Computed values

[BEEF-vdW] VCrPt₆ (P4/mmm), biaxial ε∥ = -1.5%, (001) plane: density of states N(E) averaged over approximately EF ± 0.2 eV = 1.004 states/eV per atom, spin polarisation near the Fermi level = 52.12 %, maximum spin magnetic moment on a single atom = 3.130 μB, strain-induced change in total energy = 6.952 meV per atom, half-trace of the in-plane stress tensor (compression negative) = -4.968 GPa
[AM05] Ba₄TiRu₃O₁₂ (R-3m): density of states N(E) averaged over approximately EF ± 0.4 eV = 0.471 states/eV per atom, spin polarisation near the Fermi level = -12.00 %, maximum spin magnetic moment on a single atom = 0.684 μB
[r2SCAN] SrAlBi₂ (P4/mmm): cell volume per atom = 29.6 Å³ per atom
[PBEsol] SrPdAs₂O₆ (R3m): lowest ω_opt(Γ) (< 0 if imaginary) = 10.95 1/cm